Simulation summary

PBE run on HfTiSi2 (R-3m) finished: mean Fermi velocity = 4.025 10⁵ m/s, Drude plasma energy (mean over directions) = 2.416 eV, Drude plasma energy (in the basal plane) = 2.254 eV, Drude plasma energy (along c) = 2.710 eV, resistivity times mean free path, ρλ (mean over directions) = 45.15 10⁻¹⁶ Ω m², resistivity times mean free path, ρλ (in the basal plane) = 50.12 10⁻¹⁶ Ω m²
LDA run on L12 Ag3In, 20 GPa finished: mean Fermi velocity = 13.32 10⁵ m/s
TPSS run on L11 NiCu (R-3m) finished: mean Fermi velocity = 3.664 10⁵ m/s, largest spin moment on one atom = 0.166 μB
r²SCAN run on Ru2GeSi (P4/mmm, tetragonal), (110) in-plane biaxial strain of +1% (remark: doubtful) finished: mean Fermi velocity = 8.005 10⁵ m/s
LDA (VWN) run on L12 PdCu3 (Pm-3m, cubic) (remark: doubtful) finished: mean Fermi velocity = 6.200 10⁵ m/s
PBEsol run on VFeC (P3m1), -0.8% uniaxial strain along [0001] finished: mean Fermi velocity = 2.258 10⁵ m/s, largest spin moment on one atom = 0.862 μB, energy relative to the unstrained cell = 0.676 meV/atom, uniaxial stress, positive in tension = -2.313 GPa
PBEsol+D3(BJ) run on InGaAsBi (P3m1, trigonal) finished: mean Fermi velocity = 3.292 10⁵ m/s
LDA run on HfTiN2 (P-6m2, hexagonal) (remark: doubtful) finished: mean Fermi velocity = 4.053 10⁵ m/s
LDA run on Ti2RuFe (P4/mmm, tetragonal) finished: mean Fermi velocity = 3.548 10⁵ m/s
r²SCAN run on NbAl2 (Fm-3m, cubic) (remark: doubtful) finished: mean Fermi velocity = 4.152 10⁵ m/s
PBEsol run on HfN (P63/mmc), at 10 GPa (remark: doubtful) finished: mean Fermi velocity = 5.205 10⁵ m/s
PBEsol+SOC run on elemental cadmium (Fm-3m, cubic) (remark: doubtful) finished: mean Fermi velocity = 13.44 10⁵ m/s